Within HSE, a Ti_Mo-C_S pair in 2H-MoS₂ (P6₃/mmc) (2H, expt. lattice constants, q = 0, Cs defect symmetry) is found to have a mean separation of the defect's carbon atom from 2 neighbouring molybdenum atoms of 1.981 Å.